RPBE//rev-vdW-DF2 predicts that the reaction CH3C(C)CH* → CH3CC* + CH* on Ni(111) (remark: not checked against measurements) has a reaction energy for separately adsorbed reactants and products of 0.04 eV.

r2SCAN+rVV10//rev-vdW-DF2 predicts that the dissociation of adsorbed MoO$_3$ into adsorbed MoO$_2$ and O on Mo(111) (remark: this method puts whole depositions too far uphill) has a reaction energy for separately adsorbed reactants and products of 0.20 eV.

HSE06-D3(BJ)//r2SCAN+rVV10 predicts that the reaction N-H* + HfCl4 → N-HfCl3* + HCl at a full inhibitor layer of pivalic acid (bound by tBuCOOH + NH2* → C5H9O2* + NH3; 3.4 per nm²), less one molecule per cell, on amorphous Si$_3$N$_4$ with 4.3×10¹⁴ cm⁻² NH$_2$ and 4.3×10¹⁴ cm⁻² NH (A = 1.16 nm² per cell) (remark: not checked against measurements; its edge-sharing tetrahedra may be unusually reactive; one patch of a glass that a learned potential made; the slab has a lower form) has a reaction energy between isolated reactants and isolated products of 0.27 eV.

RPBE//rev-vdW-DF2 predicts that the reaction AlH3(N(CH3)3)* → AlH2(N(CH3)3)* + H* on Cu(111) (remark: this method puts whole depositions too far uphill) has a reaction energy for separately adsorbed reactants and products of -0.13 eV.

optB88-vdW//r2SCAN+rVV10 predicts that the reaction MoOCl4 → MoOCl3* + Cl* on clean cobalt (0001) surface (A = 0.84 nm² per cell) (remark: not checked against measurements) has an energy of the adsorbed products relative to the separated reactants, with surface annealing of -3.90 eV.

optB88-vdW//rev-vdW-DF2 predicts that dissociation of adsorbed SiCl$_2$N(CH$_3$)$_2$ into adsorbed SiClN(CH$_3$)$_2$ and an adsorbed Cl atom on Si-terminated PtSi(011) (axes b < a < c) (remark: not checked against measurements) has a reaction energy for separately adsorbed reactants and products of -0.32 eV.

r2SCAN+rVV10 gives the reaction Ge2H6 → GeH2(GeH3)* + H* (opening one of the surface's Si-Si bonds) on H-capped silicon (100)-(2×1) surface, one H on each atom of the dimers (A = 1.18 nm² per cell) (remark: not checked against measurements) an E(adsorbed products) − E(separated reactants) of -0.49 eV.

optB88-vdW//r2SCAN+rVV10 gives the reaction O-H* + HfCp2Cl2 → O-Hf(C5H5)Cl2* + CpH (HfCp2Cl2 = dichlorobis(cyclopentadienyl)hafnium) on amorphous SiO2 with 4.1 OH per nm² (1.45 nm² cell) (remark: not checked against measurements; includes a surface proton's move; one patch of a glass that a learned potential made; the slab has a lower form) an E(adsorbed products) − E(separated reactants) of -1.39 eV, a reaction energy between isolated reactants and isolated products of -0.88 eV and a ΔE$_{des}$ (gaseous product) of 0.51 eV.